crystal & space group & method & result \\
\hline
Cd$_3$HgS$_3$Se & Ima2 & DFT-HSE06 & D$_{calc}$ 5.581 g/cm^3; mean distance to the closest neighbouring atom 2.571 angstrom; unit-cell edge length a 8.440 angstrom; b-axis lattice constant 8.431 angstrom; unit-cell edge length c 11.93 angstrom \\
Ba$_2$Bi$_4$CaCu$_4$Sr & C2/m & DFT-r2SCAN & D$_{calc}$ 7.258 g/cm^3; mean distance to the closest neighbouring atom 2.944 angstrom; unit-cell edge length a 19.90 angstrom; b-axis lattice constant 4.656 angstrom; unit-cell edge length c 8.059 angstrom; conventional unit-cell parameter β 113.9 deg \\